Calculations on lanthanum hafnium arsenide (La4HfAs5) in I4, No. 79 with HISS yield an average DOS within approximately ±0.2 eV of the Fermi level of 0.177 states/eV per atom.

Calculations on the point defect Ta_Y in YPdZn4 intermetallic in F-43m, No. 216 (1 out of 4) with r2SCAN meta-GGA yield a ΔE_sub of 2.01 eV.

With r2SCAN meta-GGA, we obtain for the (001) surface of TiVGe in I4/mmm (6.9 Å film) an average DOS within approximately ±0.2 eV of the Fermi level of 0.782 states/eV per atom.

With optB86b-vdW, we obtain for GaIr2NiSi2Ti3 in Amm2, No. 38 (remark: doubtful: it includes the strain energy of another functional's geometry) a mixing enthalpy with respect to P-62m Ti3Ir2NiGa3 and P-62m Ti3Ir2NiSi3 of -12.67 meV per atom.

Calculations on a (001)-oriented slab of CaRuO3 (calcium ruthenium trioxide) (≈8 Å thick, O → S substitution at the outermost O sites) with GGA-PBEsol yield an average DOS within approximately ±0.2 eV of the Fermi level of 0.703 states/eV per atom, a spin polarization P close to the Fermi level of -1.21 % and a highest spin magnetic moment among all atomic sites of 0.276 Bohr magnetons.

Calculations on the neutral point defect Vac_Ru (4-fold site) in V2Ru3 intermetallic in I4/mmm, No. 139 (25-site supercell, μ_V at the V-rich limit) with PET-OMAD-S (machine-learned potential) yield a defect formation energy of 1.13 eV.

With GGA-PBEsol, we obtain for zirconium aluminum tin antimonide (Zr10AlSnSb4) in I422, No. 97 an elastic stiffness constant C33 of 195.7 GPa, an elastic stiffness constant C44 of 38.17 GPa and a νH of 0.295.

Calculations on zirconium tin telluride (ZrSnTe4) in P2/m, No. 10 with HSE06+D3(BJ) yield a calculated Eg of 0.00 eV.

With GGA-PBEsol, we obtain for the neutral point defect Ag_Nb in a sheet of tantalum niobium silver sulfide (TaNbAgS4) (28-atom simulation cell, with respect to the elemental phases) a defect formation energy of 4.77 eV.

With GGA-PBEsol, we obtain for Pt4NiAl2Co3 intermetallic in Amm2, No. 38 a νH of 0.305, a polycrystalline longitudinal sound velocity of 5.074 km s⁻¹, a polycrystalline transverse sound velocity of 2.689 km s⁻¹ and a Debye temperature from elastic constants of 381.7 K.

With rMS-RPBEl, we obtain for BaAu2Sn intermetallic in R-3m, No. 166 a calculated Eg of 0.00 eV.

With HSE06 hybrid DFT, we obtain for the (11-20) ordered HfAs0.5P0.5 surface in R3m, No. 160 (slab thickness = 7.3 Å) an average DOS within approximately ±0.2 eV of the Fermi level of 0.329 states/eV per atom.

With HSE06@PBE, we obtain for a (001)-oriented slab of potassium mercury selenide (KHgSe) (slab thickness of about 7 Å, indexed in the ordered cell, K atoms nearest the surface replaced with Rb) a calculated minimum direct band gap of 1.752 eV.

With r²SCAN+SOC, we obtain for the (11-20) surface plane of tantalum vanadium molybdenum carbide (TaVMoC2) in R3m, No. 160 (slab thickness = 4.5 Å) a specific surface energy of 3.22 J m⁻².

Calculations on the (0001) surface of AmCl3 in P63/m (4.1 Å film) with PBEsol+U yield an E_vac − E_CBM of 5.32 eV.

Calculations on Ti3V2Al intermetallic in Cmmm, No. 65 with PET-MAD-S 1.6 (machine-learned potential) (remark: doubtful: it relaxed to a cell whose proportions differ from the given one's by over 8%) yield an atomic volume of 15.5 Å^3/atom.